Calculated properties

Calculations on the neutral point defect V_Te in trigonal Te (pure-element reservoirs, 27-atom supercell) with rev-vdW-DF2 (remark: doubtful: the k-mesh, or the interpolation on it, may be too coarse) yield a formation energy of 1.2 eV. As measured, Te (P3121) has a vacancy formation energy of 0.8 eV (single crystal, approximate, from quenched-in acceptor concentration attributed to vacancies, quenching).